Compound, System, Functional, Remark, ΔE‡ (from the adsorbed state) [eV], Apparent activation energy relative to the separated reactants [eV]
amorphous HfO2 with 6.7 OH per nm², "reaction C2F3O2* + H2O → CF3COOH + OH* at a full inhibitor layer of CF3COOH (bound by CF3COOH + OH* → C2O2F3* + H2O; 4.2 per nm²), 1.19 nm² cell", HSE06-D3(BJ)//r2SCAN+rVV10, r2SCAN+rVV10 missed its lab check on layers' densities and losses; a higher saddle may lie on the way; one patch of a glass that a learned potential made, 1.67, 0.54